Relaxed structures from a DFT study of the N vacancy at the perfect basal screw dislocation in AlN (P63mc)

They can include metastable forms and reference structures, such as a clean host or a free molecule. Learned potentials proposed many of the starting structures, and made any amorphous part.

The defect in the perfect supercell (Al288N287, charge +1), relaxed in r2SCAN:
575
Lattice="16.144 -14.9349 0 16.144 14.9349 0 0 0 12.4276" pbc="T T T"
N 17.948 -13.069 0
Al 14.35 -12.462 0
N 14.355 -10.565 0
N 19.732 -10.569 0
Al 12.559 -9.973 0
Al 17.938 -9.966 0
N 12.561 -8.074 0
N 17.94 -8.073 0
N 23.315 -8.074 0
Al 8.975 -7.487 0
Al 14.354 -7.482 0
Al 19.731 -7.476 0
N 8.972 -5.585 0
N 14.354 -5.584 0
N 19.732 -5.58 0
N 25.11 -5.584 0
Al 7.183 -5.002 0
Al 12.56 -4.995 0
Al 17.938 -4.989 0
Al 23.317 -4.991 0
N 7.177 -3.098 0
N 12.558 -3.095 0
N 17.938 -3.091 0
N 23.318 -3.092 0
N 28.699 -3.096 0
Al 3.587 -2.61 0
Al 8.977 -2.511 0
Al 14.352 -2.504 0
Al 19.731 -2.5 0
Al 25.111 -2.504 0
N 8.966 -0.61 0
N 14.35 -0.604 0
N 19.732 -0.6 0
N 25.114 -0.604 0
N 30.499 -0.609 0
Al 1.745 -0.009 0
Al 7.184 -0.015 0
Al 12.558 -0.016 0
Al 17.938 -0.012 0
Al 23.319 -0.013 0
Al 28.698 -0.018 0
N 7.173 1.878 0
N 12.554 1.883 0
N 17.937 1.889 0
N 23.32 1.888 0
N 28.705 1.881 0
Al 3.587 2.478 0
Al 8.972 2.473 0
Al 14.349 2.474 0
Al 19.731 2.477 0
Al 25.114 2.474 0
N 8.964 4.37 0
N 14.347 4.374 0
N 19.731 4.38 0
N 25.116 4.375 0
Al 7.173 4.964 0
Al 12.553 4.961 0
Al 17.936 4.964 0
Al 23.322 4.962 0
N 12.552 6.862 0
N 17.937 6.87 0
N 23.322 6.865 0
Al 14.345 7.449 0
Al 19.731 7.449 0
Al 8.966 7.452 0
N 14.347 9.351 0
N 19.731 9.366 0
Al 12.55 9.938 0
Al 17.928 9.922 0
N 17.938 11.849 0
Al 14.345 12.424 0
N 6.271 -0.615 1.545
N 4.479 1.865 1.546
N 15.253 -13.057 1.552
Al 17.039 -12.46 1.56
N 11.664 -10.563 1.553
N 17.045 -10.568 1.551
Al 15.248 -9.972 1.553
Al 20.628 -9.966 1.554
N 9.87 -8.073 1.553
N 15.251 -8.074 1.553
N 20.627 -8.073 1.553
Al 11.664 -7.485 1.553
Al 17.042 -7.479 1.554
Al 22.421 -7.479 1.553
N 6.28 -5.581 1.554
N 11.663 -5.585 1.553
N 17.043 -5.582 1.553
N 22.421 -5.582 1.553
Al 9.871 -4.998 1.554
Al 15.249 -4.992 1.553
Al 20.628 -4.989 1.554
Al 26.006 -4.994 1.553
N 4.485 -3.086 1.553
N 9.867 -3.097 1.554
N 15.248 -3.093 1.553
N 20.628 -3.09 1.553
N 26.008 -3.094 1.553
Al 6.291 -2.517 1.553
Al 11.664 -2.507 1.554
Al 17.042 -2.501 1.553
Al 22.421 -2.501 1.553
Al 27.8 -2.507 1.554
N 0.908 -0.615 1.552
N 11.659 -0.607 1.553
N 17.041 -0.601 1.553
N 22.422 -0.601 1.553
N 27.805 -0.607 1.553
Al 4.508 -0.01 1.595
Al 9.869 -0.018 1.553
Al 15.247 -0.014 1.553
Al 20.628 -0.012 1.553
Al 26.009 -0.016 1.553
Al 31.382 -0.018 1.554
N 9.862 1.88 1.553
N 15.246 1.887 1.553
N 20.629 1.889 1.553
N 26.012 1.884 1.553
Al 6.285 2.475 1.552
Al 11.659 2.472 1.554
Al 17.04 2.476 1.553
Al 22.423 2.476 1.553
Al 27.805 2.472 1.553
N 6.273 4.367 1.553
N 11.655 4.372 1.553
N 17.039 4.378 1.553
N 22.423 4.378 1.553
Al 9.863 4.962 1.554
Al 15.244 4.962 1.554
Al 20.629 4.964 1.553
Al 26.013 4.961 1.553
N 9.861 6.861 1.553
N 15.244 6.864 1.553
N 20.629 6.87 1.553
Al 17.036 7.447 1.555
Al 22.426 7.448 1.554
Al 11.655 7.45 1.554
N 11.656 9.35 1.553
N 17.038 9.354 1.553
Al 15.239 9.935 1.554
Al 20.633 9.922 1.56
N 15.247 11.838 1.553
Al 17.034 12.418 1.563
N 17.938 -13.058 3.107
Al 14.351 -12.463 3.108
N 14.355 -10.565 3.106
N 19.733 -10.568 3.104
Al 12.559 -9.973 3.107
Al 17.938 -9.97 3.107
N 12.561 -8.074 3.107
N 17.939 -8.074 3.106
N 23.315 -8.075 3.106
Al 8.974 -7.486 3.107
Al 14.353 -7.483 3.107
Al 19.731 -7.479 3.107
N 8.972 -5.585 3.107
N 14.353 -5.584 3.107
N 19.732 -5.582 3.107
N 25.11 -5.584 3.107
Al 7.181 -5 3.11
Al 12.56 -4.995 3.107
Al 17.939 -4.99 3.107
Al 23.317 -4.991 3.107
N 7.175 -3.097 3.106
N 12.558 -3.095 3.107
N 17.938 -3.091 3.107
N 23.318 -3.092 3.107
N 28.699 -3.096 3.107
Al 3.581 -2.518 3.116
Al 8.974 -2.511 3.107
Al 14.352 -2.504 3.107
Al 19.731 -2.5 3.107
Al 25.111 -2.504 3.107
N 3.583 -0.615 3.098
N 8.965 -0.61 3.104
N 14.35 -0.604 3.107
N 19.732 -0.601 3.107
N 25.113 -0.604 3.107
N 30.498 -0.61 3.106
Al 1.788 -0.016 3.114
Al 7.18 -0.019 3.113
Al 12.557 -0.017 3.107
Al 17.938 -0.012 3.107
Al 23.319 -0.013 3.107
Al 28.699 -0.018 3.107
N 7.169 1.877 3.104
N 12.553 1.883 3.107
N 17.937 1.889 3.107
N 23.32 1.887 3.106
N 28.704 1.881 3.106
Al 3.582 2.475 3.113
Al 8.969 2.472 3.107
Al 14.348 2.473 3.107
Al 19.731 2.476 3.107
Al 25.114 2.473 3.107
N 8.964 4.37 3.106
N 14.347 4.374 3.107
N 19.731 4.378 3.106
N 25.116 4.374 3.107
Al 7.173 4.963 3.108
Al 12.553 4.961 3.107
Al 17.936 4.962 3.107
Al 23.322 4.962 3.107
N 12.552 6.861 3.107
N 17.937 6.866 3.107
N 23.322 6.864 3.107
Al 14.345 7.448 3.108
Al 19.731 7.447 3.109
Al 8.966 7.452 3.107
N 14.347 9.35 3.107
N 19.731 9.354 3.107
Al 12.551 9.938 3.107
Al 17.933 9.932 3.11
N 17.937 11.836 3.107
Al 14.345 12.424 3.109
N 15.249 -13.056 4.66
Al 17.038 -12.461 4.663
N 11.664 -10.563 4.66
N 17.044 -10.565 4.659
Al 15.249 -9.972 4.66
Al 20.628 -9.971 4.661
N 9.87 -8.073 4.66
N 15.25 -8.074 4.66
N 20.627 -8.075 4.66
Al 11.664 -7.485 4.66
Al 17.042 -7.481 4.66
Al 22.42 -7.481 4.66
N 6.279 -5.584 4.66
N 11.663 -5.585 4.66
N 17.043 -5.583 4.66
N 22.421 -5.583 4.66
Al 9.871 -4.998 4.661
Al 15.249 -4.992 4.66
Al 20.628 -4.99 4.66
Al 26.006 -4.994 4.66
N 4.484 -3.097 4.659
N 9.867 -3.097 4.66
N 15.248 -3.093 4.66
N 20.628 -3.091 4.66
N 26.008 -3.095 4.66
Al 6.281 -2.512 4.662
Al 11.663 -2.507 4.66
Al 17.042 -2.502 4.66
Al 22.421 -2.502 4.66
Al 27.8 -2.507 4.66
N 0.898 -0.612 4.659
N 6.275 -0.611 4.658
N 11.658 -0.607 4.66
N 17.041 -0.602 4.66
N 22.422 -0.602 4.66
N 27.805 -0.607 4.66
Al 4.487 -0.02 4.667
Al 9.867 -0.019 4.661
Al 15.247 -0.014 4.66
Al 20.628 -0.012 4.66
Al 26.009 -0.016 4.66
Al 31.388 -0.019 4.662
N 4.482 1.876 4.658
N 9.861 1.88 4.66
N 15.245 1.886 4.66
N 20.629 1.888 4.66
N 26.012 1.884 4.66
Al 6.278 2.472 4.661
Al 11.658 2.472 4.66
Al 17.04 2.475 4.66
Al 22.423 2.475 4.66
Al 27.805 2.472 4.66
N 6.276 4.368 4.66
N 11.655 4.371 4.66
N 17.039 4.376 4.66
N 22.424 4.376 4.66
Al 9.862 4.961 4.66
Al 15.244 4.961 4.66
Al 20.629 4.962 4.661
Al 26.013 4.961 4.66
N 9.861 6.86 4.66
N 15.244 6.862 4.66
N 20.629 6.865 4.66
Al 11.655 7.45 4.66
Al 17.037 7.447 4.661
Al 22.425 7.448 4.661
N 11.656 9.35 4.66
N 17.038 9.35 4.661
Al 15.242 9.935 4.661
Al 20.631 9.933 4.663
N 15.246 11.837 4.66
Al 17.035 12.422 4.663
N 17.938 -13.057 6.214
Al 14.35 -12.463 6.214
N 14.354 -10.565 6.214
N 19.732 -10.567 6.214
Al 12.559 -9.973 6.214
Al 17.938 -9.971 6.214
N 12.56 -8.074 6.214
N 17.939 -8.074 6.214
N 23.315 -8.075 6.214
Al 8.973 -7.486 6.214
Al 14.353 -7.483 6.214
Al 19.731 -7.48 6.214
N 8.971 -5.585 6.214
N 14.353 -5.584 6.214
N 19.732 -5.583 6.214
N 25.11 -5.584 6.214
Al 7.18 -5 6.214
Al 12.56 -4.995 6.214
Al 17.939 -4.991 6.214
Al 23.317 -4.992 6.214
N 7.175 -3.097 6.214
N 12.557 -3.095 6.214
N 17.938 -3.092 6.214
N 23.318 -3.093 6.214
N 28.698 -3.097 6.214
Al 3.585 -2.514 6.214
Al 8.972 -2.51 6.214
Al 14.352 -2.504 6.214
Al 19.731 -2.501 6.214
Al 25.111 -2.504 6.214
N 3.585 -0.612 6.214
N 8.966 -0.609 6.214
N 14.349 -0.604 6.214
N 19.732 -0.601 6.214
N 25.114 -0.604 6.214
N 30.495 -0.61 6.214
Al 1.79 -0.02 6.214
Al 7.177 -0.02 6.214
Al 12.556 -0.017 6.214
Al 17.938 -0.013 6.214
Al 23.319 -0.014 6.214
Al 28.699 -0.018 6.214
N 7.171 1.878 6.214
N 12.553 1.883 6.214
N 17.937 1.888 6.214
N 23.321 1.887 6.214
N 28.703 1.881 6.214
Al 3.586 2.472 6.214
Al 8.968 2.471 6.214
Al 14.348 2.473 6.214
Al 19.731 2.475 6.214
Al 25.115 2.473 6.214
N 8.964 4.37 6.214
N 14.346 4.373 6.214
N 19.731 4.377 6.214
N 25.116 4.374 6.214
Al 7.173 4.963 6.214
Al 12.552 4.96 6.214
Al 17.936 4.961 6.214
Al 23.322 4.961 6.214
N 12.552 6.861 6.214
N 17.937 6.863 6.214
N 23.322 6.863 6.214
Al 14.345 7.448 6.214
Al 19.731 7.447 6.214
Al 8.965 7.452 6.214
N 14.346 9.349 6.214
N 19.73 9.351 6.214
Al 12.551 9.938 6.214
Al 17.935 9.934 6.214
N 17.937 11.836 6.214
Al 14.345 12.425 6.214
N 15.249 -13.056 7.767
Al 17.038 -12.461 7.764
N 11.664 -10.563 7.767
N 17.044 -10.565 7.768
Al 15.249 -9.972 7.767
Al 20.628 -9.971 7.767
N 9.87 -8.073 7.767
N 15.25 -8.074 7.767
N 20.627 -8.075 7.768
Al 11.664 -7.485 7.767
Al 17.042 -7.481 7.767
Al 22.42 -7.481 7.767
N 6.279 -5.584 7.767
N 11.663 -5.585 7.767
N 17.043 -5.583 7.767
N 22.421 -5.583 7.767
Al 9.871 -4.998 7.766
Al 15.249 -4.992 7.767
Al 20.628 -4.99 7.767
Al 26.006 -4.994 7.767
N 4.484 -3.097 7.768
N 9.867 -3.097 7.767
N 15.248 -3.093 7.767
N 20.628 -3.091 7.767
N 26.008 -3.095 7.767
Al 6.281 -2.512 7.766
Al 11.663 -2.507 7.767
Al 17.042 -2.502 7.767
Al 22.421 -2.502 7.767
Al 27.8 -2.507 7.767
N 0.898 -0.612 7.768
N 6.275 -0.611 7.769
N 11.658 -0.607 7.768
N 17.041 -0.602 7.767
N 22.422 -0.602 7.767
N 27.805 -0.607 7.767
Al 4.487 -0.02 7.76
Al 9.867 -0.019 7.767
Al 15.247 -0.014 7.767
Al 20.629 -0.012 7.767
Al 26.009 -0.016 7.767
Al 31.388 -0.019 7.765
N 4.482 1.876 7.77
N 9.861 1.88 7.768
N 15.245 1.886 7.767
N 20.629 1.889 7.767
N 26.012 1.884 7.767
Al 6.278 2.472 7.766
Al 11.658 2.472 7.767
Al 17.04 2.475 7.767
Al 22.423 2.475 7.767
Al 27.805 2.472 7.767
N 6.276 4.368 7.768
N 11.655 4.371 7.767
N 17.039 4.376 7.767
N 22.424 4.376 7.767
Al 9.862 4.961 7.767
Al 15.244 4.961 7.767
Al 20.629 4.962 7.767
Al 26.013 4.961 7.767
N 9.861 6.86 7.767
N 15.244 6.862 7.767
N 20.629 6.865 7.767
Al 11.655 7.45 7.767
Al 17.037 7.447 7.766
Al 22.425 7.448 7.766
N 11.656 9.35 7.767
N 17.038 9.35 7.767
Al 15.242 9.935 7.766
Al 20.631 9.934 7.764
N 15.246 11.837 7.767
Al 17.035 12.422 7.764
N 17.938 -13.058 9.32
Al 14.351 -12.463 9.319
N 14.355 -10.565 9.322
N 19.733 -10.568 9.323
Al 12.559 -9.973 9.321
Al 17.938 -9.97 9.32
N 12.561 -8.074 9.321
N 17.939 -8.074 9.321
N 23.315 -8.075 9.321
Al 8.974 -7.486 9.32
Al 14.353 -7.483 9.32
Al 19.731 -7.479 9.32
N 8.972 -5.585 9.321
N 14.353 -5.584 9.321
N 19.732 -5.582 9.321
N 25.11 -5.584 9.321
Al 7.181 -5 9.318
Al 12.56 -4.995 9.32
Al 17.939 -4.99 9.32
Al 23.317 -4.991 9.32
N 7.175 -3.097 9.322
N 12.558 -3.095 9.32
N 17.938 -3.091 9.32
N 23.318 -3.092 9.321
N 28.699 -3.096 9.321
Al 3.581 -2.518 9.312
Al 8.974 -2.511 9.32
Al 14.352 -2.504 9.32
Al 19.731 -2.5 9.32
Al 25.111 -2.504 9.32
N 3.583 -0.615 9.33
N 8.965 -0.61 9.323
N 14.35 -0.604 9.321
N 19.732 -0.601 9.321
N 25.113 -0.604 9.321
N 30.498 -0.61 9.321
Al 1.788 -0.016 9.313
Al 7.18 -0.019 9.315
Al 12.557 -0.017 9.32
Al 17.938 -0.012 9.32
Al 23.319 -0.013 9.321
Al 28.699 -0.018 9.32
N 7.169 1.877 9.323
N 12.553 1.883 9.321
N 17.937 1.889 9.321
N 23.32 1.887 9.321
N 28.704 1.881 9.321
Al 3.582 2.475 9.315
Al 8.969 2.472 9.321
Al 14.348 2.473 9.32
Al 19.731 2.476 9.321
Al 25.114 2.473 9.32
N 8.964 4.37 9.321
N 14.347 4.374 9.321
N 19.731 4.378 9.321
N 25.116 4.374 9.321
Al 7.173 4.963 9.32
Al 12.553 4.961 9.32
Al 17.936 4.962 9.32
Al 23.322 4.962 9.32
N 12.552 6.861 9.321
N 17.937 6.866 9.321
N 23.322 6.864 9.321
Al 14.345 7.448 9.32
Al 19.731 7.447 9.319
Al 8.966 7.452 9.321
N 14.347 9.35 9.32
N 19.731 9.354 9.32
Al 12.551 9.938 9.32
Al 17.934 9.932 9.317
N 17.937 11.836 9.32
Al 14.345 12.424 9.319
Al 4.508 -0.01 10.833
N 15.253 -13.057 10.875
Al 17.039 -12.46 10.867
N 11.664 -10.563 10.874
N 17.045 -10.568 10.877
Al 15.248 -9.972 10.874
Al 20.628 -9.966 10.874
N 9.87 -8.073 10.874
N 15.251 -8.074 10.874
N 20.627 -8.073 10.875
Al 11.664 -7.485 10.874
Al 17.042 -7.479 10.874
Al 22.421 -7.479 10.874
N 6.28 -5.581 10.874
N 11.663 -5.585 10.874
N 17.043 -5.582 10.874
N 22.421 -5.582 10.874
Al 9.871 -4.998 10.873
Al 15.249 -4.992 10.874
Al 20.628 -4.989 10.874
Al 26.006 -4.994 10.874
N 4.485 -3.086 10.874
N 9.867 -3.097 10.874
N 15.248 -3.093 10.874
N 20.628 -3.09 10.874
N 26.008 -3.094 10.874
Al 6.291 -2.517 10.874
Al 11.664 -2.507 10.874
Al 17.042 -2.501 10.874
Al 22.421 -2.501 10.874
Al 27.8 -2.507 10.874
N 0.908 -0.615 10.875
N 6.271 -0.615 10.883
N 11.659 -0.607 10.874
N 17.041 -0.601 10.874
N 22.422 -0.601 10.874
N 27.805 -0.607 10.874
Al 9.869 -0.018 10.874
Al 15.247 -0.014 10.874
Al 20.628 -0.012 10.874
Al 26.009 -0.016 10.874
Al 31.382 -0.018 10.873
N 4.479 1.865 10.882
N 9.862 1.88 10.874
N 15.246 1.887 10.874
N 20.629 1.889 10.874
N 26.012 1.884 10.874
Al 6.285 2.475 10.876
Al 11.659 2.472 10.874
Al 17.04 2.476 10.874
Al 22.423 2.476 10.874
Al 27.805 2.472 10.874
N 6.273 4.367 10.875
N 11.655 4.372 10.874
N 17.039 4.378 10.874
N 22.423 4.378 10.874
Al 9.863 4.962 10.874
Al 15.244 4.962 10.874
Al 20.629 4.964 10.874
Al 26.013 4.961 10.874
N 9.861 6.861 10.874
N 15.244 6.864 10.874
N 20.629 6.87 10.875
Al 17.036 7.447 10.873
Al 22.426 7.448 10.873
Al 11.655 7.45 10.874
N 11.656 9.35 10.874
N 17.038 9.354 10.874
Al 15.239 9.935 10.873
Al 20.633 9.922 10.868
N 15.247 11.838 10.875
Al 17.034 12.418 10.864
